Simulation summary

crystal; symmetry; system; method; remark; result; experiment
U₂Ir₂In; P4/mbm; -; PBEsol+SOC; -; "near-Fermi-level density of states (DOS, window half-width ≈ 0.4 eV) 1.919 states/eV per atom; maximum site-projected spin moment 0.404 Bohr magnetons; maximum absolute local orbital moment 0.701 Bohr magnetons"; -
Ba₈Au₂P; C2/m; -; GGA-PBEsol; -; volume per atom 47 Å³ per atom; -
Ru2Si; Pnma; Pb substituting for Ru (site 2 of 2), 1 in 16; r²SCAN; -; near-Fermi-level density of states (DOS, window half-width ≈ 0.4 eV) 0.690 states/eV per atom; -
SnGe₂Si₃N₈; R3̄m; point defect O_N (next to 1 Ge and 3 Si), substituted fraction x = 1/16; GGA-PBEsol; -; substitution energy -1.5 eV; -
Ti2VSn; P4/mmm; (110) surface, 11.7 Å film; HSE03; -; work function φ 4.6 eV; -
ordered MoSe₀.₅Te₁.₅; Cm; sheet, thickness of 2 layers; r²SCAN+rVV10; -; cleavage energy Ecl 0.4 J/m2; -
YAgTe₂O₈; I4̄; point defect Nb_Te (site 1 of 2), substituted fraction x = 1/8; GGA-PBEsol; -; "M_tot per cell 1 Bohr magnetons; maximum site-projected spin moment 0.157 Bohr magnetons"; -
La2Ni2Au; Cmmm; (100) surface, 7.8 Å film; r²SCAN+rVV10; -; E_surf 1.4 J/m2; -
Ba₄SbTe₂Br(100) surface; I4/mmm; 3.4 Å thin film; rev-vdW-DF2; -; ionisation energy 3.3 eV; -
VOCl; Pmmn; sheet, 1-layer-thick film; r²SCAN+rVV10; -; theoretical energy band gap 0.2 eV; bulk VOCl (Pmmn): band gap = 2.0 eV (bulk)
Mg₃La(0001) surface; P6₃/mmc; 10.5 Å thin film; r²SCAN; -; E_surf 0.8 J/m2; -
Fe₃Ni₄Ga; I4/mmm; point defect Ni_Ga[0], 32-atom simulation cell, with respect to the elemental phases; PET-OMat-S (machine-learned potential); -; formation enthalpy 0.4 eV; -
Ir6CoNi; C2/m; neutral Ir vacancy (next to 3 Co, 8 Ir and 1 Ni), 32-atom cell, from the pure elements; GGA-PBEsol; -; formation enthalpy 1.9 eV; -
TaNb7N12; Pm; -; PET-OMAD-S (machine-learned potential); -; volume per atom 10 Å³ per atom; -
Hf₂Ta₃Nb₂C₇; I4mm; point defect B_C (site 6 of 7), 14.3% B doping; r²SCAN+SOC; -; near-Fermi-level density of states (DOS, window half-width ≈ 0.4 eV) 0.294 states/eV per atom; -
CoCuF₆; C2/m; -; rVV10; -; "near-Fermi-level density of states (DOS, window half-width ≈ 0.4 eV) 0.523 states/eV per atom; spin polarization ratio near the Fermi energy -86.74 %; maximum site-projected spin moment 0.809 Bohr magnetons"; -
Sr₂HgP₂; Cmc2₁; point defect V_Sr[0] (9-fold site), 30 atoms per supercell; HSE; -; "theoretical largest spacing between adjacent energy levels near the Fermi level 0.967 eV; theoretical energy separation between the highest filled and lowest empty states 0.000 eV"; -
InGaAs2; R-3m; -; HSE; -; theoretical energy band gap 0.0 eV; Ga0.5In0.5As (alloy, F-43m): band gap = 0.75 eV
ordered ScAs₀.₅Sb₀.₅; P6₃/mmc; point defect As_Sb[0], 32-atom simulation cell, with respect to the elemental phases; PET-MAD-S 1.6 (machine-learned potential); -; formation enthalpy -0.6 eV; -
MoPd5; P-62m; (10-10) surface, 12.4 Å film; GGA-PBEsol; -; work function φ 4.9 eV; -
Mg2Zn4Se4TeS; Cm; -; WC; -; volume per atom 24 Å³ per atom; -
Sn₄Si₃Ge₅; Cm; -; GFN1-xTB (tight binding); -; "G_Hill 26.61 GPa; Young's modulus (Voigt–Reuss–Hill average) 70.73 GPa; Hill-averaged Poisson ratio 0.329; empirically estimated Vickers hardness 4.018 GPa"; -
BaHfSe3; Cmcm; (110) surface, 10.0 Å film; MACE-MPA-0 (machine-learned potential); -; E_surf 0.3 J/m2; -
TaW₃S₇Se; Cm; point defect Sᵢ[0], 24-atom simulation cell, with respect to the elemental phases; rVV10; doubtful: the cells may differ in a second way, such as a distortion that only some of them made, so their differences needn't come from the stated change; formation enthalpy 2.5 eV; -